## ordered Mg0.5Hg0.25Zn0.25S [R3m, rhombohedral]
GGA-PBEsol results
volume: 22.4 Å³ per atom

## AgCNS [Pnnm, orthorhombic], +1.5% biaxial strain in the (001) plane, other dimensions held
MACE-MPA-0 (machine-learned potential) results
energy relative to the unstrained cell: 1.267 meV/atom
mean in-plane stress, positive in tension: 0.551 GPa